[r²SCAN] TmPtIn in No. 189: free-carrier plasma frequency = 3.98 eV, r.m.s. Fermi speed = 4.19 ×10⁵ m/s, figure of merit ρ0λ = 15.5 ×10⁻¹⁶ Ω m², ħω_p,min = 3.19 eV, plasma frequency along the direction where it is highest = 5.22 eV, ρλ product along the best axis = 9.24 ×10⁻¹⁶ Ω m²
[r²SCAN] PdPt2As in Cmcm: free-carrier plasma frequency = 4.84 eV, r.m.s. Fermi speed = 6.59 ×10⁵ m/s, figure of merit ρ0λ = 14.4 ×10⁻¹⁶ Ω m², ħω_p,min = 4.17 eV, plasma frequency along the direction where it is highest = 5.30 eV, ρλ product along the best axis = 13.0 ×10⁻¹⁶ Ω m²
[r²SCAN] La3Ir2Si2 in Cmcm: free-carrier plasma frequency = 2.25 eV, r.m.s. Fermi speed = 2.60 ×10⁵ m/s, figure of merit ρ0λ = 27.7 ×10⁻¹⁶ Ω m², ħω_p,min = 1.72 eV, plasma frequency along the direction where it is highest = 2.48 eV, ρλ product along the best axis = 22.5 ×10⁻¹⁶ Ω m²
[r²SCAN] NiPd5Al2 in No. 55: free-carrier plasma frequency = 3.69 eV, r.m.s. Fermi speed = 3.98 ×10⁵ m/s, figure of merit ρ0λ = 17.6 ×10⁻¹⁶ Ω m², ħω_p,min = 3.57 eV, plasma frequency along the direction where it is highest = 3.89 eV, ρλ product along the best axis = 17.4 ×10⁻¹⁶ Ω m²